Calculated properties

KNa2O3PS in Cm ((001)-plane biaxial strain: -1.5%) was studied in r2SCAN, where its computed band gap equals 4.77 eV.

EuInZn3 in I4mm was studied in HSE06, where its magnetic moment per atom equals 1.44 Bohr magnetons per atom.